Task: estimate the DFT-PBE result for Zr5B4Cl (P3m1).
Answer: theoretical density 5.68 g/cm^3, cohesive energy 6.60 eV/atom and DOS at the Fermi level 0.42 per eV per atom